DFT results

Compound, Symmetry, Functional, Result, experiment
TlPO4, Cmcm, HSE06, clamped-ion dielectric permittivity ε(∞) 3.40; RI 1.84; Δn 0.065; below-bandgap Fresnel reflectance 0.088; electronic polarisability 8.36 Å³ per formula unit, -
alpha-Cl2Mg, R-3m, r2SCAN and r2SCAN+rVV10, clamped-ion dielectric permittivity ε(∞) 2.76; ε_0 − ε_∞ 2.43; RI 1.66; Δn 0.067; below-bandgap Fresnel reflectance 0.062; electronic polarisability 5.86 Å³ per formula unit, refractive index = 1.675 (at 589 nm)
BiCa2NSr, P4/mmm, r2SCAN and r2SCAN+rVV10, clamped-ion dielectric permittivity ε(∞) 9.88; ε_0 − ε_∞ 16.9; RI 3.14; Δn 0.184; below-bandgap Fresnel reflectance 0.268; electronic polarisability 22.1 Å³ per formula unit, -
C8H2Mn2O6, R-3, r2SCAN+rVV10 and HSE06, clamped-ion dielectric permittivity ε(∞) 1.94; ε_0 − ε_∞ 0.87; RI 1.39; Δn 0.084; below-bandgap Fresnel reflectance 0.027; electronic polarisability 26.4 Å³ per formula unit, -
FHfN, P21/c, HSE06, clamped-ion dielectric permittivity ε(∞) 4.81; RI 2.19; Δn 0.532; below-bandgap Fresnel reflectance 0.140; electronic polarisability 4.96 Å³ per formula unit, -
Cr2F6Sr, C2/m, r2SCAN+U and HSE06, clamped-ion dielectric permittivity ε(∞) 2.16; ε_0 − ε_∞ 4.37; RI 1.47; Δn 0.038; below-bandgap Fresnel reflectance 0.036; electronic polarisability 9.19 Å³ per formula unit, -
FeO8RbS2, P-3, HSE06, clamped-ion dielectric permittivity ε(∞) 2.73; RI 1.65; Δn 0.064; below-bandgap Fresnel reflectance 0.060; electronic polarisability 14.9 Å³ per formula unit, -
CaN2Sn2, R-3m, r2SCAN and r2SCAN+rVV10, clamped-ion dielectric permittivity ε(∞) 8.52; ε_0 − ε_∞ 7.99; RI 2.92; Δn 0.527; below-bandgap Fresnel reflectance 0.240; electronic polarisability 15.6 Å³ per formula unit, -
Ba6HfO8, Fm-3m, r²SCAN, clamped-ion dielectric permittivity ε(∞) 3.65; ε_0 − ε_∞ 19.6; RI 1.91; Δn 0.000; below-bandgap Fresnel reflectance 0.098; electronic polarisability 34.9 Å³ per formula unit, -
O1-NiO2, P-3m1, r2SCAN+U and r2SCAN+U+rVV10, clamped-ion dielectric permittivity ε(∞) 9.81; ε_0 − ε_∞ 2.98; RI 3.13; Δn 1.509; below-bandgap Fresnel reflectance 0.266; electronic polarisability 5.15 Å³ per formula unit, -
Cs2F6V, Cmcm, r2SCAN+U and HSE06, clamped-ion dielectric permittivity ε(∞) 2.33; ε_0 − ε_∞ 4.62; RI 1.53; Δn 0.019; below-bandgap Fresnel reflectance 0.043; electronic polarisability 12.1 Å³ per formula unit, -
Au2F8Hg, P4/mcc, HSE06, clamped-ion dielectric permittivity ε(∞) 2.70; RI 1.64; Δn 0.087; below-bandgap Fresnel reflectance 0.059; electronic polarisability 15.1 Å³ per formula unit, -
Ni2Fe3P6TeO24, R3, HSE06, clamped-ion dielectric permittivity ε(∞) 3.44; RI 1.85; Δn 0.023; below-bandgap Fresnel reflectance 0.090; electronic polarisability 46.7 Å³ per formula unit, -
Ruddlesden-Popper MnO4Sr2, -, r2SCAN+U and PBEsol+U, clamped-ion dielectric permittivity ε(∞) 6.31; ε_0 − ε_∞ 16.7; RI 2.51; Δn 0.276; below-bandgap Fresnel reflectance 0.185; electronic polarisability 13.7 Å³ per formula unit, -
Ba2La2Se5, Cmce, r2SCAN and r2SCAN+rVV10, clamped-ion dielectric permittivity ε(∞) 6.48; ε_0 − ε_∞ 10.7; RI 2.55; Δn 0.120; below-bandgap Fresnel reflectance 0.190; electronic polarisability 41.9 Å³ per formula unit, -
ScInSe2, R-3m, HSE06, clamped-ion dielectric permittivity ε(∞) 9.87; RI 3.14; Δn 0.300; below-bandgap Fresnel reflectance 0.267; electronic polarisability 17.8 Å³ per formula unit, -